At the DFT (r2SCAN) level, the (0001) facet of Zr-Ti compound ZrTi3 [P6_3/mmc, hexagonal] (film 9.4 angstroms in thickness) shows a density of states within about 0.2 eV of the Fermi level of 1.464 states/eV per atom.

According to DFT-PBE, the (001) facet of Ga-Al compound GaAl2 [Immm, orthorhombic] (film 4.3 angstroms in thickness) has a calculated band gap of 0.00 eV.

According to DFT (LDA), Ga2AlAs2Sb [Pmn2_1, orthorhombic] has a calculated smallest direct gap of 0.379 eV.

According to DFT (LDA), the (100) facet of Mg2SnSiN4 [I-4, tetragonal] (film 11.8 angstroms in thickness) has an ionization energy of 5.31 eV.

At the revPBE level, Ga10Sb7PAs2 [Pm, monoclinic] shows a calculated band gap of 0.00 eV.

At the DFT-PBEsol level, the (11-20) facet of WZ AlAs (film 6.1 angstroms in thickness) shows a calculated smallest direct gap of 1.331 eV. As measured, bulk AlAs (F-43m) has a smallest direct gap of 3.13 eV (Γ point).

At the DFT (LDA) level, the (001) facet of rock-salt NbC [Fm-3m, cubic] (film 11.2 angstroms in thickness) shows a density of states within about 0.2 eV of the Fermi level of 0.379 states/eV per atom.

At the DFT-PBEsol level, a (111) slab of sodium sulfide Na2S (film thickness ~11 Å) shows an electron affinity of 1.66 eV.

At the WC level, the (010) surface of Cd2Hg3ZnTe6 [Cm] (20.2 Å film) shows an ionization energy of 4.92 eV.

According to revPBE, the (100) surface of LaCuSbO [P4/nmm] (8.2 Å film) has a surface energy of 0.59 J/m2.

At the DFT (LDA) level, a Vac_{S}× center in a sheet of niobium sulfide NbS2 (calculated in a cell of 36 atoms) shows a work function of 6.08 eV.

At the HSE06@PBE level, the (11-20) facet of LiInAsCl [R3m, rhombohedral] (film 6.3 angstroms in thickness) shows a calculated smallest direct gap of 1.799 eV.

At the DFT-PBEsol level, a neutral Ru-on-Pt antisite (next to 7 Pt and 5 Ru) in Ru3Pt5 [C2/m] (24-atom cell) shows a mean outward shift of the defect site's first shell of neighbours of -0.033 Å and a largest shift of a host atom of 0.051 Å.

At the DFT-PBEsol level, the (10-10) facet of hcp Ru (film 9.3 angstroms in thickness) shows a surface energy of 3.45 J/m2.

According to DFT-PBE, MgZnHF3 [Cmcm, orthorhombic] has a hole mass (harmonic mean over directions) of 2.165 m_e.

According to DFT-PBEsol, Sn2S3Se [R-3m] has an elastic constant C33 of 86.12 GPa, an elastic constant C44 of 24.18 GPa, a Poisson's ratio (Hill average) of 0.234, a longitudinal speed of sound in a polycrystal of 3.931 km/s, a transverse speed of sound in a polycrystal of 2.316 km/s and an elastic Debye temperature of 265.0 K.

According to rev-vdW-DF2, a sheet of Ge2SSe [P21/m] (3 layers) has a cleavage energy of 0.53 J/m2.

According to DFT-PBEsol, the (001) facet of barium silicide BaSi [Cmcm, orthorhombic] (film 10.2 angstroms in thickness) has a mean distance to the nearest neighbour of 2.864 Å, a distance between the film's outermost nuclei of 8.832 Å and a shortest distance between two atoms of 2.372 Å.

According to DFT (r2SCAN), a Vac_{Pt}× center (next to 6 In and 3 Y) in Y-Pt-In compound YPtIn [P31m, trigonal] (calculated in a cell of 27 atoms) has a mean outward shift of the defect site's first shell of neighbours of -0.077 Å and a largest shift of a host atom of 0.315 Å.

According to DFT-PBEsol, the (001) facet of hübnerite (MnWO4) (film 5.0 angstroms in thickness) has an electron affinity of 4.18 eV.

According to DFT-PBE, the (001) facet of rutile TiO2 [P4_2/mnm, tetragonal] (film 5.9 angstroms in thickness) has a surface energy of 0.86 J/m2. Experimentally, TiO2 (rutile, P42/mnm) has a mean surface energy of 2.2 J/m² (surface enthalpy).

At the r2SCAN+rVV10 level, the (100) facet of PtPdGeSi [Pmn2_1, orthorhombic] (film 7.2 angstroms in thickness) (remark: doubtful: it includes the strain energy of another functional's geometry) shows a surface energy of 1.65 J/m2.

At the HSE06@PBE level, a two-dimensional crystal of bismuth sulfide Bi2S3 [R-3m, rhombohedral] (thickness of 3 layers) shows a calculated band gap of 1.36 eV. Experiment gives bulk Bi2S3 (orthorhombic, Pnma) a band gap of 1.3 eV.

At the SevenNet-l3i5+D3(BJ) (machine-learned potential) level, the (110) facet of zinc-blende GaAs [F-43m, cubic] (film 8.0 angstroms in thickness) shows a surface energy of 0.80 J/m2. In the lab, it shows a surface energy of 0.73 J/m² (single crystal, (110) face, indentation bend fracture).